First-principles data

At the LAK on r2SCAN geometries level, InSb (F-43m) with Ge on 6.25% of the In sites (9.0×10²⁰ cm⁻³) (periodic array of neutral dopants, at the undoped r2SCAN+rVV10 lattice, no spin-orbit coupling) (remark: not checked against measurements) shows a calculated E_g (undoped host) of 0.350 eV. According to optB86b-vdW on r2SCAN geometries, Mg in an interstitial position (Mg(i)) in molybdenum mononitride (MoN) (Pnma, orthorhombic) (remark: not checked against measurements; the perfect host can distort, which makes this less sure) has a heat of solution of Mg from bulk magnesium of 7.00 eV. According to r2SCAN on HSE06 geometries, Ni replacing Si (Ni(Si)) in zinc blende SiGe (an ordered alloy, charge +1, spin 1/2, about C3v symmetry, nucleus: Ni with 4 Ge at 2.31 to 2.35 Å, part of the defect and with the most spin) (remark: sensitive to the k-mesh) has a site spin magnetisation (Voronoi-cell integration) of 0.466 electrons. At the r2SCAN+rVV10//rev-vdW-DF2 level, the reaction Ru(hfac)2(CO)2* + H* → Ru(hfac)(CO)2* + Hhfac* on Ru(0001) precovered with 5.0 H per nm² (1.59 nm² cell, Hhfac: hexafluoroacetylacetone (enol), hfac: hexafluoroacetylacetonate) (remark: the same calculation in rev-vdW-DF2 missed its lab check on clean surfaces' barriers; the layer rearranges into a higher form than its reference, and a lower one may exist; the search may have missed a lower arrangement of the layer; DFT didn't follow the whole path; the clean surface's cell may differ in width; the clean surface's value is doubtful) shows a coverage-induced shift of the transition-state energy from its clean-surface value, both relative to the gas phase of -0.42 eV. According to HSE06, the Cl-decorated V_O near the interface between the (001) face of monoclinic HfO2 and amorphous SiO2 (0.2 Å into the monoclinic HfO2 from interface 1) (remark: one site in one model; the defect moves or rebonds away from this site; its depth differs with its charge; this method missed its lab check) has an isotropic HFCC (177Hf) of the atom with the largest spin population, charge state 0 of 220.4 MHz. At the r2SCAN level, C diffusing interstitially in hafnium diboride (HfB2) (P6/mmm, hexagonal) (at the highest saddle for diffusion within the (001) plane, C next to 2 B, host B displaced off the lattice sites) shows a nearest C–B separation of 1.40 angstrom, an off-center displacement of C from the vacancy at the nearest ideal B site of 0.78 angstrom and a C jump distance of 1.03 angstrom. According to HSE06, Ti substituting for S in free-standing monolayer 1T-HfS2 (remark: the same atoms are lower as another defect; may be a broken-symmetry spin state; such sites, shapes and spins missed their lab check) has a M_tot (spin only, q = -1) of 1 μB and a M_tot (spin only, q = -2) of 0.0 μB. At the HSE06 on r2SCAN geometries level, an O atom (bonded to 2 Ga and 1 Zn at 1.84 to 2.04 Å) in gallium zinc oxide (amorphous, 1 Ga per 1 Zn) (defect-free, quenched sample 3) (remark: such values missed their lab check; a learned potential made the glass) shows a ¹⁷O quadrupole coupling C_Q (eQV_zz/h) of 5.67 MHz. At the ωB97X-D3(BJ) level, the gas-phase addition Mo((CH3)3CN)2Cl2 + H2O → Mo((CH3)3CNH)((CH3)3CN)(OH)Cl2 shows a H–O distance in the product (broken bond) of 4.37 angstrom, a Mayer bond index for the cleaved H-O bond in the product of 0.00, a length of the new molybdenum–oxygen bond in the reaction product of 1.91 angstrom, a Mayer bond order of the product's new molybdenum–oxygen bond of 0.99, a length of the new hydrogen–nitrogen bond in the reaction product of 1.01 angstrom and a Mayer bond order of the product's new hydrogen–nitrogen bond of 0.94. According to harmonic transition-state theory on rev-vdW-DF2, the reaction Rh(EtCp)(CO)2* → Rh(CO)2* + (EtCp)* on Rh(111) precovered with 7.6 CO per nm² (1.57 nm² cell) (remark: this method missed its lab check on clean surfaces' barriers; only an estimate, as no saddle converged; may be too fast, as any rise to the separated fragments isn't counted) has a log10 k_fwd (s⁻¹) at 200 °C of -15.9, a log10 k_fwd (s⁻¹) at 300 °C of -10.5 and a log10 k_fwd (s⁻¹) at 400 °C of -6.7. At the r2SCAN level, Ca-substituted GaAs (F-43m, 3.12% Ca occupancy on the Ga site, 6.9×10²⁰ cm⁻³) (periodic array of neutral dopants, at the undoped r2SCAN lattice, no spin-orbit coupling) (remark: not checked against measurements) shows a shift of the valence band maximum on doping, referenced to the host atomic cores of 0.059 eV, an unfolded spectral weight of the valence band maximum of 90 %, a projection of the VBM state onto Ca of 2.9 %, a host-core-aligned shift of the conduction band minimum (CBM) with doping of 0.047 eV, an unfolded spectral weight of the conduction band minimum of 90 % and a fraction of the conduction band edge state on calcium of 0.0 %. At the r2SCAN+rVV10 level, As-doped wurtzite Al0.75Sc0.25N (2.08% anion substitution) (stress-free, one quasi-random Al36Sc12N47As cell, uniform polarization reversal through the layered hexagonal structure) (remark: this method missed its lab check; real films switch at far lower fields) shows an intrinsic coercive field for forward switching, from the steepest slope of the energy path of 19.7 MV/cm and an intrinsic coercive field for backward switching, from the steepest slope of the energy path of 19.1 MV/cm. At the rev-vdW-DF2 level, an ordered monolayer of the thiol C10H5F17S (R-SH → RS* + ½ H2, R = 1H,1H,2H,2H-perfluorodecyl) on clean ZrN(100) surface (3.82 molecules per nm², 2 per cell) shows a number of tail bonds in the gauche conformation of 0 per cell, a mean count of surface attachment bonds of 2 per molecule and a mean bonding distance between sulfur in the molecule and zirconium in the surface of 2.75 angstrom. According to PBEsol ΔSCF on r2SCAN geometries, Ta replacing Zr next to a missing O atom (Ta(Zr)–v(O)) in baddeleyite (zirconium oxide) (charge -1, on the O site with 4 Zr at 2.15 to 2.27 Å, atom: Zr with 6 O at 2.11 to 2.23 Å, 2.1 Å from the defect) (remark: such values missed their lab check, which had only other elements; less sure, as charge may have moved towards the hole) has a Zr 3d core-level binding energy shift from the defect-free crystal of -1.55 eV. According to HSE06, a regular Si-Si bond near the Si4O5N2/Si(001) interface with an S atom added (0.1 Å into the amorphous Si4O5N2 from interface 2) (remark: one site in one model; shallow levels aren't counted; the passivant doesn't stay bonded at the defect; includes a wider rearrangement of the stack) has a charge state stable for all Fermi levels in the Si band gap of 0.00 e. According to PBEsol, the band of the symmetric N-H stretch of NH2 bonded to two Hf (2 modes per cell) at the reacting site before the step N-H* + MoO2Cl2 → N-MoO2Cl* + HCl on aminated monoclinic HfO2(001) with 3.8 bridging NH2 and 3.8 bridging OH per nm² (1.1 nm² cell) (remark: not checked against measurements; rough, from few k-points) has an in-plane infrared intensity I_x + I_y per cell of 0.5 km/mol. According to r2SCAN, Ru substitution for W at the (114)[1-10] symmetric tilt GB in C11b-type WSi2 (substituting for W 1.1 Å from the boundary plane, one solute atom per 0.82 nm²) (remark: not checked against measurements) has an impurity segregation energy with respect to a substitutional lattice site in bulk WSi2 (negative if bound) of -1.36 eV. According to RPBE on r2SCAN geometries, Ta_Ru in a-Ru72B28 (mean over sites) (remark: the same calculation in r2SCAN missed its lab check; a learned potential made the glass; some hops differ from the host atom's; only 2 sites gave a value; sites were chosen for an easy hop of the host's atom) has a vacancy-assisted diffusion activation energy measured from the Ru self-diffusion value (difference of migration barriers, less the binding to the vacancy) of -0.42 eV. At the HSE06 on r2SCAN geometries level, a Ga atom (bonded to 5 O; to 4 O without the defect; 2.53 Å from the defect) at interstitial H (charge -1; as a hydroxyl; nearest metals Zn at 2.4 Å, Ga at 2.5 Å, Zn at 2.6 Å, Ga at 2.6 Å and In at 3.1 Å) in amorphous In-Ga-Zn oxide (In:Ga:Zn = 1:4:1) (remark: such values missed their lab check; a learned potential made the glass; metals trap two of the electrons, and in HSE06 such forms are almost never as stable as charge +1; includes a lasting rearrangement of the glass) shows a nuclear quadrupole coupling constant C_Q of ⁷¹Ga of 15.3 MHz. According to binary-encounter-Bethe (BEB) theory on G0W0 levels//ωB97X-D3(BJ), gaseous Ga(allyl)2 (name: bis(allyl)gallium) (remark: this method missed its lab check) has a σ_max (total electron-impact ionization) of 20.1 Å². At the ωB97M-V/SMD//B3LYP-D4 with no outer waters level, the aqueous conversion of [WO2(H2PO4)2(OH)(H2O)]⁻ (distorted octahedral, singlet, ligand bound by 2 phosphoryl O, protonated at phosphoryl O ×4) to [WO(HPO4)(H2PO4)(OH)2]⁻ (octahedral, singlet, ligand bound by 3 phosphoryl O, protonated at phosphoryl O ×3) (balanced by liquid water; ligand, in any protonation state: phosphate) (remark: not checked against measurements) shows a standard Gibbs free energy change at 25 °C of 24.5 kJ mol⁻¹. According to rev-vdW-DF2//r2SCAN+rVV10, the ligand transfer F* + HCOOH → HCOO* + HF, which hands HCOO to a top Hf atom (originally bonded to 6 F) on HfF4(100) (1.52 nm² cell) (remark: not checked against measurements) has an adsorption energy of the reactant in the initial state, negative when bound of -1.45 eV, a final-state energy before desorption, relative to the separated reactants of -0.81 eV and an E_rxn for the most stable form of the surface found, isolated reactants to isolated products of -0.31 eV. At the r2SCAN-D4/SMD//B3LYP-D4 level, the aqueous cleavage of the Si-O bond of Si(OH)3-OB(OH)2 (a cluster model of borosilicate glass) by HO2⁻ (keeping its O-O bond) (3 further explicit waters, etchant at 1 mol/L, associative path) (remark: this method missed its lab check) shows a Gibbs free energy barrier at 25 °C (largest rise from the reactants or any preceding minimum) of 57.0 kJ mol⁻¹ and a log10 of the Eyring rate constant per bond (s⁻¹) at 25 °C and 1 M etchant of 2.8. At the PBEsol level, Hf0.5Zr0.5O2 with the monoclinic P21/c structure and dual cation substitution by Y (9.38%) and V (9.38%) (stress-free, one quasi-random Hf13Zr13Y3V3O64 cell) (remark: not checked against measurements) shows an ε_∞ (mean) of 5.43.